DFT-r2SCAN gives intermetallic V$_5$Ru (Cmmm) a formation energy of -0.25 eV atom⁻¹.
DFT-HSE06 gives KAg15Ga16Se24S8 (P1) a mean atomic volume of 24.5 Å3/atom.
DFT-r2SCAN predicts that Ba6Mg23 (Fm-3m) has a mean atomic volume of 30.4 Å3/atom.
DFT-r2SCAN predicts that the magnesium titanium oxide Mg$_6$TiO$_8$ (Fm$\bar{3}$m) has a net magnetic moment μ of 0.00 μ_B/atom.
In experiments on ZrO2 (phase not stated), the electronic permittivity is 4.8 (refractive index squared). DFT-r2SCAN gives monoclinic ZrO$_2$ (P2$_1$/c) an ε$_∞$ (r2SCAN) of 4.85.
DFT-r2SCAN predicts that the zirconium lead oxide Zr$_6$Pb$_2$O (P4/mnc) has a net magnetic moment μ of 0.00 μ_B/atom.
DFT-r2SCAN predicts that the magnesium indium nitride Mg$_4$In$_2$N (I4$_1$/amd) has a mean atomic volume of 18.1 Å3/atom.
r2SCAN+rVV10 predicts that C6 F4 O2 (P2$_1$/c) has a shear modulus G of 6 GPa and a tensile modulus of 15 GPa.
DFT-r2SCAN gives the yttrium nickel iridium germanide Y$_2$Ni$_3$IrGe$_4$ (P4mm) a shear modulus G of 46 GPa and a tensile modulus of 125 GPa.
DFT-HSE06 gives SrCuScSe3 (Cmcm) a theoretical electronic band gap of 1.55 eV.
r2SCAN+U gives the calcium vanadium oxide CaV$_3$O$_5$ (P2$_1$/m) a ρ of 4.77 g/cm3 and an E$_{hull}$ (compound itself excluded from the hull) of 16 meV atom⁻¹.
the study of a defect (r2SCAN, against HSE06's band edges) gives an O$_{\mathrm{i}}$ center in ordered In$_{0.5}$Al$_{0.5}$N (Pmc2$_1$) an energy of formation of the defect with the Fermi energy at the gap centre, in the growth limit that favours it of 3.66 eV and a midgap interstitial formation energy E$_{form}$ relative to the elemental phase of 0.19 eV.
r2SCAN+rVV10 predicts that Zr5As2Te4 (R-3m) has an elongation of the equilibrium morphology of 1, a flatness of the minimum-surface-energy crystal shape of 4.71, a fractional area of the dominant set of symmetry-equivalent faces on the Wulff polyhedron of 70 %, an average surface energy γ$_{avg}$ of the Wulff particle of 0.411 J m-2, an E$_f$ of a 5 nm nanoparticle of -1.047 eV atom⁻¹ and a sphericity (Wulff construction) of 0.62.
DFT-r2SCAN predicts that Ba5Co5O14 (P-3m1) has a theoretical electronic band gap of 0.34 eV.
Measurements on MoTe2 (P63/mmc) find a density of 7.7 g/cm³ (hexagonal, 298 K). optB86b-vdW gives 2H-MoTe$_2$ a ρ of 7.67 g/cm3 and an E$_{hull}$ (compound itself excluded from the hull) of -78 meV atom⁻¹.
DFT-r2SCAN predicts that ordered Sr$_{0.5}$Ca$_{0.5}$La$_4$Si$_3$O$_{13}$ (P3) has a ρ of 5.18 g/cm3, an E$_{hull}$ (compound itself excluded from the hull) of 1 meV atom⁻¹ and an atomisation energy per atom of 6.83 eV atom⁻¹.